Calculated properties

| compound | symmetry | case | functional | remark | result |
|---|---|---|---|---|---|
| potassium barium cadmium selenide K2BaCd2Se4 | No. 12 | - | MGGAC | doubtful | harmonic mean of the directional hole effective masses 0.978 m₀ |
| Pd2AgSn intermetallic | No. 123 | - | MACE-MPA-0 (machine-learned potential) | - | ΔEf -0.35 eV atom⁻¹ |
| ordered SnS0.5Te0.5 | No. 166 | - | LDA | - | cell volume per atom 26.3 A^3/atom |
| cesium lithium zirconium fluoride CsLiZrF6 | No. 149 | -3% biaxial strain in the (0001) plane | GW (G0W0 from r²SCAN) | - | calculated electronic band gap 10.70 eV |
| titanium tungsten nickel silicide TiW2NiSi4 | No. 6 | +1.2% uniaxial strain along [010] | PET-OMat-S (machine-learned potential) | doubtful: it relaxed to a cell whose proportions differ from the given one's by over 8% | energy difference ΔE with respect to the unstrained lattice 0.794 meV atom⁻¹; stress along the uniaxial loading direction (positive for tension) 1.643 GPa |
| Sr3CaAu6Ag2 | F222 | - | r²SCAN | - | cell volume per atom 24.9 A^3/atom |
| RbYCl2Br2 | No. 160 | - | HSE06@PBE | - | calculated minimum direct band gap 5.666 eV |
| AuCuZn4 intermetallic | No. 12 | - | PBEsol | without LO-TO splitting | top zone-centre optical mode 198 cm^-1 |
| Sr2NiWO6 | I4/m | +2% uniaxial strain along [001] | PBEsol+U | - | net magnetic moment μ 0.20 μ_B/atom |
| TaPd7 intermetallic | No. 12 | - | SevenNet-l3i5 (machine-learned potential) | - | ΔEf -0.32 eV atom⁻¹ |
| MoFe3B4 | P-1 | - | PBEsol | - | ΔEf -0.37 eV atom⁻¹ |
| calcium magnesium iron oxide Ca3MgFe2O9 | No. 164 | - | HSE06 | - | ΔEf -2.03 eV atom⁻¹ |
| N | Cmcm | at 1.5 GPa | HSE06+D3 | - | CBM effective mass 1.74 m₀ |
| Zr2NbSn2Se10 | P3m1 | - | rev-vdW-DF2 | - | ΔEf -0.82 eV atom⁻¹ |
| TiNbRh6In4 | Pmmm | - | r²SCAN | - | cell volume per atom 16.2 A^3/atom |
| TiBr2I2 | No. 65 | +3.6% shear strain between [001] and [100] | HSE06+D3 | - | calculated electronic band gap 1.28 eV |
| NiFe3O6 | Cmmm | -4.5% uniaxial strain along [001] | HSE06 | - | near-Fermi-level density of states (DOS, window half-width ≈ 0.2 eV) 0.100 states/eV per atom; spin polarization ratio near the Fermi energy -66.63 %; highest spin moment of any atom 4.081 μB; energy difference ΔE with respect to the unstrained lattice 20.97 meV atom⁻¹; stress along the uniaxial loading direction (positive for tension) -14.55 GPa |
| InAl3BN5 | No. 8 | - | evGW0@r²SCAN | - | calculated electronic band gap 3.74 eV |
| Sr2Ca2AsBiO | No. 107 | +3% biaxial strain in the (110) plane | HSE06 | - | calculated electronic band gap 1.62 eV |
| MgZn4Se4Te | Imm2 | - | BLYP | - | calculated minimum direct band gap 1.317 eV |
| FePt2Zn | P4/mmm | +1.2% biaxial strain in the (001) plane | PBEsol | - | lattice constant a 2.802 angstrom; unit-cell edge length c 7.051 angstrom; ρ_calc 15.34 g/cm^3; mean nearest-neighbour (NN) spacing 2.645 angstrom; minimum distance from Zn to its nearest neighbors 2.666 angstrom; longest Zn bond length in the first coordination shell 2.802 angstrom |
| Pt4GeTe5 | R-3m | - | HISS | - | near-Fermi-level density of states (DOS, window half-width ≈ 0.2 eV) 0.382 states/eV per atom |
| 1T-PtSe2 | P-3m1 | - | HSE06 | doubtful: it includes the strain energy of another functional's geometry | total energy with respect to the P21/c structure -55.76 meV atom⁻¹ |
| Ni2Mo2Si3Ge | P4mm | - | RPA@r²SCAN | - | ΔEf -0.06 eV atom⁻¹ |